Computed values

At the RPBE on rescaled r2SCAN geometries level, a free-standing 1.11 nm thick (111) film of Ir (Fm-3m) (5 atomic layers, with 7.8 Cl atoms/nm² adsorbed in an ordered layer on the top face, 300 K, current along [10-1]) (remark: not checked against measurements; the adsorbed atoms are so close that they probably repel and overlap) shows a ballistic conductance per width of 21.3 G₀/nm, a ballistic conductance per cross-sectional area of 1.47 ×10¹⁵ S/m², a ratio to the bulk's ballistic conductance per area of 0.737, a ratio to the bulk's conductivity (at the same constant relaxation time) of 0.485 and a ratio to the clean film's ballistic conductance (along the same crystal direction) of 0.818.
According to PBEsol + non-self-consistent spin-orbit coupling on rescaled r2SCAN geometries, a freestanding 0.48-nm-thick (111)-oriented thin film of Ta (Im-3m) (5 atomic layers, 300 K, current along [1-21]) (remark: not checked against measurements; functionals differ widely on its moments) has a ballistic conductance per width (Fermi level shifted by -0.2 eV) of 4.30 G₀/nm, a ballistic conductance per width (Fermi level shifted by -0.1 eV) of 3.99 G₀/nm, a ballistic conductance per width (Fermi level shifted by +0.1 eV) of 4.85 G₀/nm and a ballistic conductance per width (Fermi level shifted by +0.2 eV) of 4.91 G₀/nm.
At the RPBE on rescaled r2SCAN geometries level, a freestanding 1.14-nm-thick (100)-oriented thin film of Rh (Fm-3m) (6 atomic layers, with 6.9 F atoms/nm² adsorbed in an ordered layer on the top face, 300 K, current along [011]) (remark: not checked against measurements) shows a ballistic conductance per width (Fermi level shifted by -0.2 eV) of 20.5 G₀/nm, a ballistic conductance per width (Fermi level shifted by -0.1 eV) of 19.6 G₀/nm, a ballistic conductance per width (Fermi level shifted by +0.1 eV) of 17.7 G₀/nm and a ballistic conductance per width (Fermi level shifted by +0.2 eV) of 17.9 G₀/nm.
According to PBEsol on rescaled r2SCAN geometries, a freestanding 0.72-nm-thick (110)-oriented thin film of Al3Sc (Pm-3m) (5 atomic layers, both faces Al-terminated, with 4.2 O atoms/nm² adsorbed in an ordered layer on the top face, 300 K, current along [001]) (remark: not checked against measurements) has a ballistic conductance per width of 3.50 G₀/nm, a ballistic conductance per cross-sectional area of 0.376 ×10¹⁵ S/m², a ratio to the bulk's ballistic conductance per area of 0.644, a ratio to the bulk's conductivity (at the same constant relaxation time) of 0.391 and a ratio to the clean film's ballistic conductance (along the same crystal direction) of 0.462.